DFT results

amorphous SiO2 surface with an OH density of 4.1 nm⁻², reaction O-H* + MoOF4 → O-MoOF3* + HF at a full inhibitor layer of (dimethylamino)trimethylsilane (bound by SiMe3(NMe2) + H* → SiC3H9* + C2H7N; 2.8 per nm²), less one molecule per cell,, in-plane cell area 1.45 nm² by r2SCAN+rVV10 (remark: not checked against measurements; one patch of a glass that a learned potential made; the slab has a lower form) -> ETS relative to the separated reactants 0.16 eV, activation barrier relative to the adsorbed state 1.00 eV, shift of the transition-state energy by the inhibitor, inhibited less uninhibited surface, each at its best site 0.75 eV, reaction energy before product desorption, relative to the separated reactants -0.63 eV, reaction energy from the separated reactants to the separated products 0.15 eV
bare Ru(0001), reaction [C5H14NSi]* + HfCl4 → Cl* + [C5H14NSi]HfCl3* at a full inhibitor layer of (dimethylamino)trimethylsilane (bound by SiMe3(NMe2) → SiC5H14N* + ½ H2; 1.9 per nm²), 1.57 nm² cell by optB88-vdW//r2SCAN+rVV10 (remark: not checked against measurements) -> ETS relative to the separated reactants 0.61 eV, activation barrier relative to the adsorbed state 1.12 eV, reaction energy before product desorption, relative to the separated reactants 0.04 eV
amorphous Al2O3 with 7.2 OH per nm², reaction [C4H4N]* + MoCl5 → Cl* + [C4H4N]MoCl4 at a full inhibitor layer of pyrrole (bound by pyrrole + OH* → C4H4N* + H2O; 2.7 per nm²), less one molecule per cell,, 1.11 nm² cell by HSE06-D3(BJ)//r2SCAN+rVV10 (remark: not checked against measurements; from a constrained structure, not a true saddle; one patch of a glass that a learned potential made; the slab has a lower form) -> ETS relative to the separated reactants -1.08 eV
bare W(110), reaction Mo(NtBu)2(NMe2)2 → Mo(NtBu)(NMe2)2* + NtBu* (Mo(NtBu)2(NMe2)2 = bis(tert-butylimido)bis(dimethylamido)molybdenum) at a full inhibitor layer of acetic acid (bound by AcOH → C2H3O2* + ½ H2; 7.4 per nm²), less one molecule per cell,, 1.48 nm² cell by optB88-vdW//r2SCAN+rVV10 (remark: not checked against measurements; a surface atom is drawn up, over an unknown barrier; from a constrained structure, not a true saddle; the inhibitors move aside, over an unknown barrier) -> ETS relative to the separated reactants 7.60 eV, activation barrier relative to the adsorbed state 8.42 eV, shift of the transition-state energy by the inhibitor, inhibited less uninhibited surface, each at its best site 12.10 eV
non-crystalline Si3N4 with 4.3 surface NH2 and 4.3 surface NH per square nanometer, reaction [C5H7O2]* + HfI4 → I* + [C5H7O2]HfI3 at a full inhibitor layer of acetylacetone (enol) (bound by Hacac + NH2* → C5H7O2* + NH3; 3.4 per nm²), less one molecule per cell,, in-plane cell area 1.16 nm² by optB88-vdW//r2SCAN+rVV10 (remark: not checked against measurements; its edge-sharing tetrahedra may be unusually reactive; one patch of a glass that a learned potential made; the slab has a lower form) -> ETS relative to the separated reactants 0.32 eV, activation barrier relative to the adsorbed state 1.99 eV, reaction energy before product desorption, relative to the separated reactants -1.42 eV, reaction energy from the separated reactants to the separated products -0.33 eV
Cu(111) (clean surface), reaction MoO2Cl2 → MoO2Cl* + Cl* at a full inhibitor layer of 3-hexyne (bound by hexyne → C6H9* + ½ H2; 2.7 per nm²), in-plane cell area 1.48 nm² by r2SCAN+rVV10 (remark: not checked against measurements) -> ETS relative to the separated reactants -1.62 eV, shift of the transition-state energy by the inhibitor, inhibited less uninhibited surface, each at its best site -0.25 eV, reaction energy before product desorption, relative to the separated reactants -1.62 eV
Mo(110) + (2×1)-O(3-fold hollow) at θ = 1/2, reaction Hf(NMe2)4 → C8H23HfN4* + H* (by C-H scission, with the H going to the surface's O; Hf(NMe2)4 = tetrakis(dimethylamido)hafnium), in-plane cell area 1.12 nm² by optB88-vdW//r2SCAN+rVV10 (remark: r2SCAN+rVV10 missed its lab check on barriers; crowded by its periodic images; other bonds change too) -> ETS relative to the separated reactants -1.65 eV